Simulation summary

| formula | symmetry | system | functional | remark | result |
|---|---|---|---|---|---|
| PbSnS2 | Amm2 | - | DFT (LDA) | - | formation energy -0.59 eV per atom |
| CrNi2Ag | P4/mmm | - | DFT-HSE06 | without LO-TO splitting | highest zone-center phonon 294 cm⁻¹ |
| Ti4WIr3 | I4/mmm | - | DFT-r2SCAN | - | formation energy -0.80 eV per atom |
| Cu6MgAl | P-6m2 | on the lattice of Cu6ZnAl | HISS | - | density of states within about 0.2 eV of the Fermi level 0.241 states/eV per atom |
| InAl3Sb4 | P-4m2 | - | PET-OMAD-S (machine-learned potential) | - | elastic constant C44 33.77 GPa; Poisson's ratio (Hill average) 0.270; Vickers hardness (empirical estimate) 3.990 GPa; longitudinal speed of sound in a polycrystal 4.242 km/s; transverse speed of sound in a polycrystal 2.380 km/s; elastic Debye temperature 252.7 K |
| Cu2Ga2Te3Se | C2 | - | r2SCANh | doubtful: it includes the strain energy of another functional's geometry | energy of mixing from CuGaSe2 and CuGaTe2 in the I-42d structure 12.31 meV/atom |
| Ti4AuAsN2 | P-6m2 | - | DFT-HSE06 | - | density of states within about 0.2 eV of the Fermi level 0.321 states/eV per atom |
| Pd3GeSi2 | P4/mmm | - | LDA (VWN) | - | density of states within about 0.2 eV of the Fermi level 0.397 states/eV per atom |